* BaSn2 (Pnma, #62): PET-OMAD-S (machine-learned potential) ΔH_f -0.6 eV atom⁻¹
* ScBi3Se6 (R3m): PET-OMat-S+D3(BJ) (machine-learned potential) frequency of the lowest Γ-point optical mode (negative values denote imaginary frequencies) 17.21 cm-1
* HfV4W (F-43m, #216): PBEsol (remark: without LO-TO splitting) maximum zone-center phonon frequency (no LO-TO splitting) 363 cm-1
* RbVOBr2Cl2 (C2, #5): PBEsol (remark: doubtful) directionally averaged hole effective mass (harmonic mean) 3.027 m_e
* YScIn6 (P4/mmm): MACE-MPA-0 (machine-learned potential) frequency of the lowest Γ-point optical mode (negative values denote imaginary frequencies) 25.16 cm-1
* PtNiSi4 (R-3m, #166): LDA ΔH_f -0.4 eV atom⁻¹
* Cs4RbAgO2Te (P4/mmm, #123): r2SCAN+D4 volume 38 Å3/atom
* LiThNSe (R-3m, #166): optB88-vdW ΔH_f -1.8 eV atom⁻¹
* monoclinic nickel diphosphide (C2/c, #15): LDA theoretical minimum direct band gap 0.375 eV [lab value: optical gap = 0.73 eV (300 K, direct)]
* SrZrPd2 (P4/mmm, #123): r²SCAN density of states within about 0.2 eV of the Fermi energy 0.624 states/eV per atom
* Zr5Al2 (C2/m, #12), under an applied pressure of 6 GPa: r²SCAN (remark: without LO-TO splitting) maximum zone-center phonon frequency (no LO-TO splitting) 308 cm-1
* HfAs2 (P4/nmm): SevenNet-l3i5 (machine-learned potential) elastic constant C44 22.41 GPa, Poisson's ratio ν_H in the Hill approximation 0.346, polycrystalline longitudinal elastic wave velocity v_l 4.042 km/s, transverse elastic wave velocity in the polycrystal 1.962 km/s, Debye temperature from elastic constants 246.0 K
* Ca2InPN4 (Pmn21): PBEsol m_e* 0.28 m_e
* CdMg4SSe4 (Imm2, #44): r²SCAN m_e* 0.22 m_e
* Sn5SSe2Te2 (R3m, #160): PET-OMAD-S (machine-learned potential) volume 27 Å3/atom
* Sc2GaAl2N5 (R3m, #160), at the lattice parameters of Sc2InAl2N5: HSE06 theoretical minimum direct band gap 2.781 eV
* Pd (palladium), +1.6% biaxial strain in (110), no Poisson relaxation: r²SCAN density of states within about 0.2 eV of the Fermi energy 2.238 states/eV per atom, average electron speed at the Fermi level 2.801 10⁵ m/s, orientationally averaged unscreened plasma frequency 7.083 eV, (ρλ)_avg over directions 4.591 10⁻¹⁶ Ω m², E_strained − E_unstrained 9.145 meV atom⁻¹, average of the two in-plane principal stresses (tension taken as positive) 5.777 GPa [lab value: unstrained Pd (Fm-3m): plasma energy = 6.5 eV (crystalline, Drude range up to 0.16 eV, damping 0.16 eV, optical)]
* Mo2PtRh (P4/mmm): MS2 density of states within about 0.2 eV of the Fermi energy 0.642 states/eV per atom, average electron speed at the Fermi level 4.964 10⁵ m/s
* La2In3GaAl4 (Amm2): PBEsol average distance d_avg from In to the 5 nearest atoms 2.738 Å
* Hf2NbAl (P4/mmm, #123), at the lattice parameters of Hf2ZrAl: HISS theoretical bandgap 0.0 eV
* Ir2Si3 (P-3m1, #164): r²SCAN theoretical density 10.75 g/cm³, ⟨d_NN⟩ 2.410 Å, lattice parameter a 4.026 Å, length of lattice vector c 5.156 Å, average nearest-neighbor distance at the 11-coordinate Ir site 2.637 Å
* PdNi2Al (P4/mmm, #123), -1.5% [001] uniaxial strain, lateral dimensions fixed: r²SCAN ⟨d_NN⟩ 2.561 Å, shortest Al–X distance (X in the first shell) 2.561 Å, maximum distance from Al to its first-shell neighbors 2.577 Å
* ordered Cd0.25Hg0.75O (Pm, #6), -2% (010) biaxial strain: HSE06+D3(BJ) volume 15 Å3/atom
* F (C2/m), at 4.5 GPa: optB86b-vdW frequency of the lowest Γ-point optical mode (negative values denote imaginary frequencies) 115.4 cm-1